{"formula": "MnNi14Ge (manganese nickel germanide)", "sg": "P4/mmm, no. 123", "xc": "r²SCAN", "mean net atomic charge of Mn from Bader analysis [e]": 0.68, "mean net atomic charge of Ni from Bader analysis [e]": -0.06, "mean net atomic charge of Ge from Bader analysis [e]": 0.17}
{"formula": "AgMn7O12 (silver manganese oxide)", "sg": "Im-3, no. 204", "xc": "r2SCAN+U", "remark": "metallic, and in good metals electrons carry most of the heat", "K/G": 2.71, "speed of longitudinal sound waves [km s⁻¹]": 7.29, "v_t [km s⁻¹]": 3.62, "average sound velocity [km s⁻¹]": 4.07, "T_D [K]": 564, "amorphous limit of the lattice thermal conductivity [W m⁻¹ K⁻¹]": 1.8}
{"formula": "Cs7Ni4F15 (cesium nickel fluoride)", "sg": "P21/c, no. 14", "xc": "r2SCAN+U", "density of states effective mass for electrons [m₀]": 21, "conduction band effective density of states N_c at 300 K [cm^-3]": 2.5e+21, "ΔE to next CB (same spin) [eV]": 0.00, "m_h* (DOS) [m₀]": 29, "N_V (300 K) [cm^-3]": 3.8e+21, "energy offset ΔE to the next same-spin valence band [eV]": 0.00}
{"formula": "Ca-Pd-Pt compound Ca6PdPt2", "sg": "Immm, no. 71", "xc": "r²SCAN", "CIE L*": 87, "CIELAB a*": -11, "CIE 1976 b* coordinate": 18, "chroma C*": 21}
{"formula": "La3Pd4Au2", "sg": "C2/m", "xc": "r²SCAN", "nearest-neighbour Pd–Pd distance [angstrom]": 2.67, "minimum Pd–Au interatomic distance [angstrom]": 2.70, "minimum La–Pd interatomic distance [angstrom]": 3.07}
{"formula": "TaCrGaC (tantalum chromium gallium carbide)", "sg": "P63mc, no. 186", "xc": "r²SCAN", "magnitude of the Cr spin magnetic moment with spin-orbit coupling [Bohr magnetons]": 1.97}
{"formula": "SrRhPtGe2 (strontium rhodium platinum germanide)", "sg": "I-4m2, no. 119", "xc": "r²SCAN", "Ge-site V_zz [×10²¹ V/m²]": 5.02, "EFG asymmetry (Ge)": 0.50, "size of the Ge NMR quadrupolar coupling C_Q [MHz]": 23.8, "highest zero-field quadrupole resonance frequency of the Ge nuclei [MHz]": 3.88}
{"formula": "C6H4BClF3NO2", "sg": "C2/c, no. 15", "xc": "r2SCAN+rVV10", "ΔH_f [eV atom⁻¹]": -0.81}
{"formula": "antiperovskite Sr3SnO", "sg": "Pm-3m, no. 221", "xc": "r2SCAN+rVV10", "DOS at the Fermi level [per eV per atom]": 0.003}
{"formula": "ordered Pd3In0.5Ga0.5", "sg": "P4/mmm, no. 123", "xc": "r²SCAN", "computed energy gap [eV]": 0.00}
{"formula": "SrLaGa3O7", "sg": "Cmm2", "xc": "r²SCAN", "Sr-site V_zz [×10²¹ V/m²]": -8.04, "EFG asymmetry (Sr)": 0.24, "size of the Sr NMR quadrupolar coupling C_Q [MHz]": 59.3, "highest zero-field quadrupole resonance frequency of the Sr nuclei [MHz]": 9.84, "La-site V_zz [×10²¹ V/m²]": -20.4, "EFG asymmetry (La)": 0.10}
{"formula": "BaAu3Ge (barium gold germanide)", "sg": "P4/nmm, no. 129", "xc": "r²SCAN", "density of states at the Fermi level with spin-orbit coupling [per eV per atom]": 0.48}
{"formula": "Y-Ti-Al compound Y3Ti2Al9", "sg": "Immm, no. 71", "xc": "r²SCAN", "average spin moment per Ti atom including induced moments [Bohr magnetons]": 1.07}
{"formula": "C12H8CuN2O4", "sg": "Cc", "xc": "r2SCAN+rVV10", "per-atom electron population of the occupied C(2p) states": 2.6, "occupied C 2p band centre relative to the VBM [eV]": -5.49, "per-atom electron population of the occupied O(2p) states": 4.7, "occupied O 2p band centre relative to the VBM [eV]": -3.52}
{"formula": "EuYAl6(BO3)8", "sg": "C2, no. 5", "xc": "r2SCAN shifted to the HSE06 gap", "direct-transition absorption onset at α = 1 × 10⁴ cm⁻¹ [eV]": 2.95, "computed energy difference ΔE (absorption onset minus band gap) [eV]": 0.02, "direct-transition absorption onset at α = 10 × 10⁴ cm⁻¹ [eV]": 2.97, "optical absorption coefficient for vertical transitions at a wavelength of 589 nm [per μm]": 0.00, "ideal solar conversion efficiency of a 0.5 micron thick PV cell without phonon-assisted absorption [%]": 4.9}
{"formula": "Sc-Pd-Sn compound ScPdSn2", "sg": "I4/mmm, no. 139", "xc": "r²SCAN", "per-atom electron population of the occupied Sn(5p) states": 2.7, "barycentre of the filled part of the Sn 5p band referenced to the Fermi energy [eV]": -3.36}
{"formula": "AgGaSiSe4", "sg": "I-4, no. 82", "xc": "r2SCAN+rVV10", "elastic stiffness C16 [GPa]": -0.7}
{"formula": "Ta2Au", "sg": "I4/mmm", "xc": "r²SCAN", "400–700 nm absorption cross section per volume of a sphere in water in the small-particle limit [μm²/μm³]": 13, "700–1350 nm absorption cross section per volume of a sphere in water in the small-particle limit [μm²/μm³]": 4.4}
{"formula": "Y-Zr-Ag compound Y2ZrAg", "sg": "P4/mmm, no. 123", "xc": "r²SCAN", "width of the hyperbolic frequency range [eV]": 0.00, "mean ε2 over 800–2500 nm (interband only, no Drude term)": 38}
{"formula": "YCu3Pd4O12 (yttrium copper palladium oxide)", "sg": "Im-3, no. 204", "xc": "r2SCAN+U", "interband imaginary permittivity ε″ at 0.5 eV": 4.6, "interband imaginary permittivity ε″ at 0.75 eV": 0.52, "interband imaginary permittivity ε″ at 1 eV": 1.5, "interband imaginary permittivity ε″ at 1.25 eV": 6.2, "interband imaginary permittivity ε″ at 1.5 eV": 9.2, "interband imaginary permittivity ε″ at 2 eV": 10}
{"formula": "Cs3NiCl5 (cesium nickel chloride)", "sg": "P-1, no. 2", "xc": "r2SCAN+U+rVV10", "maximum sphere-projected spin moment [Bohr magnetons]": 1.68}
{"formula": "Y7PdBr12 (yttrium palladium bromide)", "sg": "R-3, no. 148", "xc": "r2SCAN+rVV10", "electron effective mass [m₀]": 1.50}
{"formula": "Co-Rh-Ir compound CoRhIr2", "sg": "I4/mmm, no. 139", "xc": "r²SCAN", "reflectivity (450 nm) [%]": 76, "reflectivity (550 nm) [%]": 75, "reflectivity (633 nm) [%]": 75, "reflectivity (650 nm) [%]": 75}
{"formula": "BaMg2AgGe (barium magnesium silver germanide)", "sg": "I4mm, no. 107", "xc": "r²SCAN", "ΔH_f [eV atom⁻¹]": -0.41}
{"formula": "Zr2CoNi", "sg": "P-1", "xc": "r²SCAN", "mean Bader atomic volume of zirconium [Å³]": 14.5, "mean Bader atomic volume of cobalt [Å³]": 18.2, "mean Bader atomic volume of nickel [Å³]": 17.8}
{"formula": "FeCoP", "sg": "P4/nmm", "xc": "r²SCAN", "computed energy gap [eV]": 0.00}
{"formula": "Ca-Au-Sn compound CaAu3Sn", "sg": "P4/nmm, no. 129", "xc": "r²SCAN", "ε′(633 nm)": -13, "Im(ε) at 633 nm": 15}
{"formula": "Ba2Ag8S7 (barium silver sulfide)", "sg": "Pmn21, no. 31", "xc": "r²SCAN", "mean net atomic charge of Ag from Bader analysis [e]": 0.35, "mean net atomic charge of Ba from Bader analysis [e]": 1.49, "mean net atomic charge of S from Bader analysis [e]": -0.83}
{"formula": "BaCaMgTe3", "sg": "Cmcm", "xc": "r2SCAN+rVV10 shifted to the HSE06 gap", "computed energy difference ΔE (absorption onset minus band gap) [eV]": 0.70, "direct-transition absorption onset at α = 10 × 10⁴ cm⁻¹ [eV]": 3.88, "optical absorption coefficient for vertical transitions at a wavelength of 589 nm [per μm]": 0.00, "ideal solar conversion efficiency of a 0.5 micron thick PV cell without phonon-assisted absorption [%]": 7.4}
{"formula": "LiMn2Fe2(PO4)4", "sg": "Pm, no. 6", "xc": "r2SCAN+U", "distance to the convex hull [meV/atom]": 26, "mass per unit volume [g/cc]": 3.55}
{"formula": "BaCl2·2H2O", "sg": "P21/c, no. 14", "xc": "r²SCAN", "hydrostatic pressure coefficient of the energy gap [meV/GPa]": 131, "computed band-gap deformation potential dE_g/d ln V [eV]": -4.11, "computed hydrostatic deformation potential of the lowest direct gap (dE/d ln V) [eV]": -4.11, "bulk modulus [GPa]": 31.3}
{"formula": "α-Na2CO3", "xc": "r2SCAN shifted to the HSE06 gap", "direct-transition absorption onset at α = 1 × 10⁴ cm⁻¹ [eV]": 6.93, "computed energy difference ΔE (absorption onset minus band gap) [eV]": 1.80, "direct-transition absorption onset at α = 10 × 10⁴ cm⁻¹ [eV]": 7.85, "optical absorption coefficient for vertical transitions at a wavelength of 589 nm [per μm]": 0.00, "ideal solar conversion efficiency of a 0.5 micron thick PV cell without phonon-assisted absorption [%]": 0.0}